Calculated properties

formula & symmetry & system & method & calculated E_g [eV] & expt. \\
\hline
FeZn2 & Cmcm, #63 & (001) slab, t_film = 8.4 Å & HISS & 0.00 & - \\
Co3AgCu2 & P3m1 & (11-20) surface, 6.4 Å film & optB88-vdW & 0.00 & - \\
In2S3 & Imm2, #44 & - & HSE06 & 1.89 & In2S3 (β, I41/amd): band gap 2.0 eV (direct) \\
K2Ni3S4 & Fddd & - & HSE06 & 2.21 & - \\